Calculated properties

ordered Mg0.4Hg0.2Zn0.4Se (R3m, rhombohedral), uniaxial [11-20] strain of +2%
functional: PET-OMat-S+D3(BJ) (machine-learned potential)
energy relative to the unstrained structure: 1.526 meV per atom
σ_uniaxial (tensile > 0): 0.955 GPa

CoNiSi2 (Pmn21)
functional: r²SCAN
lattice parameter a: 3.201 Å
lattice constant b: 5.110 Å
lattice parameter c: 5.715 Å
crystallographic density D_x: 6.174 g/cm3
⟨d_NN⟩: 2.258 Å

AlGa3GeAs2Se (Cm, monoclinic)
functional: AK13
computed E_gap: 1.58 eV

Ba4PtP (P2/m, monoclinic), under biaxial strain of -0.5% in the (010) plane
functional: GGA-PBEsol
remark: without LO-TO splitting
top zone-centre optical mode: 211 cm^-1